Calculated properties

EuGe2-type BaSi₂, point defect Ca_Ba, doped with 16.7% calcium by r2SCAN+D4 -> near-Fermi-level density of states (DOS, window half-width ≈ 0.4 eV) 0.251 states/eV per atom
orthorhombic Ir₅RhAl₆ (010) surface [Cmmm, no. 65], 12.7-Å-thick slab by HISS -> WF 5.26 eV
LiFePb₂O₆, (010) surface slab, about 8 Å thick, orientation given in the ordered crystal's axes, with hafnium in place of the outermost lead by LDA -> magnetization M 0.25 μB per atom
monoclinic ordered Cd₀.₄Zn₀.₆Te₀.₁S₀.₃Se₀.₆ [Pm, no. 6] by HSE (remark: doubtful: it includes the strain energy of another functional's geometry) -> ΔH_mix relative to Cd₂Zn₃S₂Se₃ (R3m) and Cd₂Zn₃Te₂Se₃ (R3m) -6.581 meV atom⁻¹
tetragonal InGa₂As₂Sb [I-4m2, no. 119] by GGA-PBEsol -> G_VRH 31.73 GPa, Hill-averaged Young's modulus 80.41 GPa, second-order elastic constant C11 104.4 GPa, second-order elastic constant C12 24.68 GPa, second-order elastic constant C13 42.92 GPa, second-order elastic constant C33 87.88 GPa
trigonal ordered Cd₀.₂₅Zn₀.₇₅S₀.₆₂₅Te₀.₃₇₅ [P3m1, no. 156] by r²SCAN -> cell length a 4.075 Å, cell length c 26.98 Å
cubic MgRuIrSn [F-43m, no. 216] by r²SCAN -> near-Fermi-level density of states (DOS, window half-width ≈ 0.2 eV) 0.307 states/eV per atom, ⟨vF⟩ 8.084 10⁵ m/s
TaS2 [R-3m], Bi substituting for S (site 1 of 2), 1 in 16 by rVV10 -> near-Fermi-level density of states (DOS, window half-width ≈ 0.4 eV) 0.507 states/eV per atom
BaSr2In3, (101) film, about 8 Å thick ({310} on the underlying cubic axes), with Al for the outermost In by r²SCAN -> near-Fermi-level density of states (DOS, window half-width ≈ 0.2 eV) 0.586 states/eV per atom
tetragonal Cd₂HgS₂Se [I-4m2, no. 119], neutral point defect Se_S, 30-atom simulation cell by PBEsol0 -> calculated largest eigenvalue gap in the neighborhood of the Fermi level 1.911 eV, calculated E_gap (HOMO-LUMO) 1.911 eV
orthorhombic FeCo [Pmma, no. 51] by GGA-PBEsol -> near-Fermi-level density of states (DOS, window half-width ≈ 0.4 eV) 1.766 states/eV per atom, spin polarization around the Fermi energy 33.87 %, largest local magnetic moment (spin contribution) 0.934 μ_B [experiment: FeCo (CuZn type, Pm-3m): ordered moment 3 μB (for Fe, ordered state)]
tetragonal TiTa₄Mn₅ [P4/mmm, no. 123] by GGA-PBEsol -> heat of formation -0.29 eV/atom
orthorhombic HfTe₃Se [Ama2, no. 40] by GGA-PBEsol -> polycrystalline longitudinal elastic wave velocity vl 2.920 km s⁻¹, aggregate shear-wave velocity VS 1.847 km s⁻¹, Debye temperature (elastic) 198.0 K
hexagonal Ba₂Mg₆Sn₃ (10-10) surface [P-62m, no. 189], 7.6-Å-thick slab by HISS (remark: doubtful: it includes the strain energy of another functional's geometry) -> surface formation energy 0.60 J/m2
orthorhombic Ru₂Si [Pnma, no. 62] by LDA -> near-Fermi-level density of states (DOS, window half-width ≈ 0.4 eV) 0.805 states/eV per atom
wurtzite MgS (11-20) surface [P6₃mc, no. 186], 18.1-Å-thick slab by HSEsol -> calculated Eg^dir 4.406 eV
monoclinic NbMo₅W [Pm, no. 6] by v2-sregTM -> near-Fermi-level density of states (DOS, window half-width ≈ 0.4 eV) 0.535 states/eV per atom
monoclinic TiSi₃O₈ [C2, no. 5], neutral point defect Va_Si (site 1 of 2), 24-atom simulation cell by r²SCAN -> total spin magnetic moment of the cell 2 μ_B, largest local magnetic moment (spin contribution) 0.674 μ_B
SrRhAl4Si2 [P4/mmm], Ga substituting for Al, 1 in 16 by r²SCAN -> ΔE_sub 0.32 eV
trigonal Hf₃Zr₃VBi₂ [P31m, no. 157] by r2SCAN+SOC -> near-Fermi-level density of states (DOS, window half-width ≈ 0.4 eV) 0.758 states/eV per atom
orthorhombic ZnSiO₃ [Ibam, no. 72], point defect Nb_Zn, doped with 12.5% niobium by r²SCAN (remark: doubtful: differences from other cells or methods may come from unequal k-meshes, smearings or other settings) -> largest local magnetic moment (spin contribution) 1.538 μ_B
CaP₃, (110) surface slab, roughly 11 Å in thickness, outermost P sites occupied by Sb by r²SCAN -> WF 4.45 eV
monoclinic ordered W₀.₇₅Mo₀.₂₅S₀.₇₅Se₁.₂₅ [Pm, no. 6], neutral point defect Se_W (next to 2 S and 4 Se), 24-atom simulation cell by GFN1-xTB (tight binding) (remark: doubtful: it relaxed to a cell whose proportions differ from the given one's by over 8%) -> calculated largest eigenvalue gap in the neighborhood of the Fermi level 0.299 eV, calculated E_gap (HOMO-LUMO) 0.186 eV
Fe₄IrAl₅, (110) surface slab, roughly 8 Å in thickness, outermost Al sites occupied by Zn by r²SCAN -> near-Fermi-level density of states (DOS, window half-width ≈ 0.2 eV) 0.501 states/eV per atom, spin polarization around the Fermi energy -13.78 %, largest local magnetic moment (spin contribution) 2.893 μ_B
In2PBi [I-42d], (110) surface, 6.7 Å film by LDA -> CBM depth below vacuum 4.71 eV
trigonal CdHg₅Se₆ [P31m, no. 157] by vdW-DF2 -> V/N 31.9 Å³/atom
NiZrGeAs [P4/nmm], (100) surface, 3.7 Å film by r²SCAN -> WF 4.22 eV
trigonal Ba₂TiMnSe₆ [P-3m1, no. 164] by HSE (remark: not the ground state) -> near-Fermi-level density of states (DOS, window half-width ≈ 0.2 eV) 0.123 states/eV per atom, spin polarization around the Fermi energy 76.02 %, largest local magnetic moment (spin contribution) 3.510 μ_B
trigonal InZnVF₆ (11-20) surface [P312, no. 149], 8.0-Å-thick slab by HSE -> magnetization M 0.22 μB per atom
monoclinic SrAgAuSnS₄ [C2, no. 5] by r²SCAN (remark: doubtful: two programs disagree under PBEsol) -> mean nearest-neighbour (NN) distance of gold for a coordination number of 2 2.324 Å
monoclinic ordered Mg₀.₁₂₅Cd₀.₈₇₅Se₀.₃₇₅Te₀.₆₂₅ [Cm, no. 8], neutral point defect Va_Se (site 1 of 2), 32-atom simulation cell by HSE -> calculated largest eigenvalue gap in the neighborhood of the Fermi level 1.610 eV, calculated E_gap (HOMO-LUMO) 1.610 eV
monoclinic Y₄AgSeS₂ [P2/m, no. 10], point defect Cl_S (site 2 of 2), 1/8 substitution by HSE -> ΔE_sub 1.94 eV